Calculated properties

According to RPBE, Sn substituting for Ti in a sheet of TiCl3 (25% Sn) has a total spin moment m_s of the cell of 2 μ_B and a maximum atom-resolved spin moment of 0.813 μ_B. According to PBEsol, Ge replacing Ga (Ge_Ga) in calcite-type GaBO₃ (1 in 8) has a total spin moment m_s of the cell of 1 μ_B and a maximum atom-resolved spin moment of 0.238 μ_B. At the r2SCAN level, C replacing N (C_N) (next to 1 Al and 3 Sc) in trigonal ScAlN₂ in P3m1 (1 in 18) shows a total spin moment m_s of the cell of 1 μ_B and a maximum atom-resolved spin moment of 0.412 μ_B. At the r2SCAN level, Ba substituting for Cs in CsKAgGaF6 in F-43m (1 in 4) (remark: doubtful: the k-mesh, or the interpolation on it, may be too coarse) shows a total spin moment m_s of the cell of 0.113 μ_B and a maximum atom-resolved spin moment of 0.007 μ_B. According to PBE+D3(BJ), Cl replacing S (Cl_S) in hexagonal MoVS₂Se₂ in P6̄m2 (12.5% Cl) has a total spin moment m_s of the cell of 0.006 μ_B and a maximum atom-resolved spin moment of 0.001 μ_B. According to AM05, neutral Co on the Zn site (Co_Zn) in trigonal Co₃ZnSi₅ in P3m1 (36-atom cell) (remark: doubtful) has a total spin moment m_s of the cell of 0.259 μ_B. At the SCAN level, In replacing Si (In_Si) in willemite-II Si₃N₄ (1 in 12) shows a total spin moment m_s of the cell of 1 μ_B and a maximum atom-resolved spin moment of 0.094 μ_B. According to PBE+D3(BJ), a neutral Cl interstitial in demicheleite-(Cl) (BiSCl) in Pnma (24-atom cell) has a total spin moment m_s of the cell of 0.926 μ_B and a maximum atom-resolved spin moment of 0.227 μ_B. According to PBE+D3(BJ), a neutral Sb vacancy defect (Vac_Sb) (site 3 of 3) in trigonal BiSbTe₂ in P3m1 (36-atom cell) (remark: doubtful: the moment doesn't fit the electron count, so bands are partly filled on this k-mesh) has a total spin moment m_s of the cell of 1.221 μ_B and a maximum atom-resolved spin moment of 0.087 μ_B. According to rSCAN, Hg replacing Ga (Hg_Ga) (4-fold site) in triclinic InGaO₃ in P1 (1 in 6) has a total spin moment m_s of the cell of 1 μ_B and a maximum atom-resolved spin moment of 0.135 μ_B. According to PBE, a neutral P-on-In antisite (next to 1 P and 3 Sb) in In2PSb in P3m1 (36-atom cell) (remark: doubtful) has a total spin moment m_s of the cell of 0.249 μ_B and a maximum atom-resolved spin moment of 0.033 μ_B. According to PBEsol, As replacing Ge (As_Ge) in hexagonal Ti₃Co₃Ge₂Si in P6̄2m (16.7% As) (remark: doubtful) has a total spin moment m_s of the cell of 0.065 μ_B and a maximum atom-resolved spin moment of 0.008 μ_B. At the LDA level, P substituting for O (site 2 of 3) in MoO3-II in P21/m (1 in 24) (remark: doubtful: the moment doesn't fit the electron count, so bands are partly filled on this k-mesh) shows a total spin moment m_s of the cell of 0.635 μ_B and a maximum atom-resolved spin moment of 0.039 μ_B. According to PBEsol, B replacing C (B_C) in α-cristobalite-like CO₂ (12.5% B) (remark: doubtful: the moment doesn't fit the electron count, so bands are partly filled on this k-mesh) has a total spin moment m_s of the cell of 0.643 μ_B and a maximum atom-resolved spin moment of 0.053 μ_B. According to PBEsol, a neutral N vacancy defect (Vac_N) (next to 2 Al and 2 Ga) in monoclinic InGa₃Al₂N₆ in Cm (36-atom cell) (remark: doubtful) has a total spin moment m_s of the cell of 0.412 μ_B and a maximum atom-resolved spin moment of 0.053 μ_B. At the PBE level, Hg replacing In (Hg_In) (site 2 of 2) in rhombohedral In₂ScGaO₆ in R3 (1 in 8) shows a total spin moment m_s of the cell of 1 μ_B and a maximum atom-resolved spin moment of 0.138 μ_B. According to PBEsol, Li replacing Zn (Li_Zn) in rhombohedral MgZnO₂ in R3̄m (1 in 8) (remark: doubtful: the moment doesn't fit the electron count, so bands are partly filled on this k-mesh) has a total spin moment m_s of the cell of 0.730 μ_B and a maximum atom-resolved spin moment of 0.093 μ_B. At the LAK level, a neutral As vacancy defect (Vac_As) (site 4 of 5) in monoclinic In₂Al₃As₅ in Cm (30-atom cell) (remark: doubtful) shows a total spin moment m_s of the cell of 0.111 μ_B and a maximum atom-resolved spin moment of 0.021 μ_B. According to PBEsol, neutral Li on the vanadium site (Li_V) in orthorhombic Li₂VAlO₄ in Pmmn (32-atom cell) has a total spin moment m_s of the cell of 4 μ_B and a maximum atom-resolved spin moment of 1.055 μ_B. At the MS2 level, Al replacing Ge (Al_Ge) in a sheet of GeSe (12.5% Al) (remark: doubtful) shows a total spin moment m_s of the cell of 0.003 μ_B and a maximum atom-resolved spin moment of 0.000 μ_B. At the LDA level, Ga replacing Sn (Ga_Sn) in trigonal SnPtS₂Se₂ in P3m1 (1 in 4) (remark: doubtful) shows a total spin moment m_s of the cell of 0.004 μ_B and a maximum atom-resolved spin moment of 0.000 μ_B. At the PBEsol level, C replacing N (C_N) (site 4 of 6) in trigonal InAl₅N₆ in P3m1 (1 in 24) (remark: doubtful: the moment doesn't fit the electron count, so bands are partly filled on this k-mesh) shows a total spin moment m_s of the cell of 0.741 μ_B and a maximum atom-resolved spin moment of 0.214 μ_B. According to PBE0, Bi replacing Sn (Bi_Sn) in trigonal ZrSnSe₄ in P3̄m1 (1 in 4) (remark: doubtful) has a total spin moment m_s of the cell of 0.500 μ_B and a maximum atom-resolved spin moment of 0.051 μ_B. According to PBE+D3(BJ), a neutral W vacancy defect (Vac_W) (site 1 of 4) in trigonal WSSe in P3m1 (36-atom cell) (remark: doubtful) has a total spin moment m_s of the cell of 0.279 μ_B and a maximum atom-resolved spin moment of 0.048 μ_B.